| compound | system | functional | remark | result |
|---|---|---|---|---|
| gaseous NbOCl | name: chlorooxoniobium | ωB97M-V//ωB97X-D3(BJ) | not checked against measurements | vertical ionization potential 8.03 eV; IE_ad 7.90 eV; vertical electron affinity 1.43 eV; adiabatic EA 1.63 eV; VDE of the anion 1.75 eV |
| sulfur on the Al sublattice at the Σ5 (210)[001] symmetric tilt grain boundary in L1₂-ordered Al3Sc | solute coverage of 0.89 nm⁻² | PBEsol | not checked against measurements | most-stable-site segregation energy, bulk Al3Sc same-site reference, negative when bound -1.22 eV |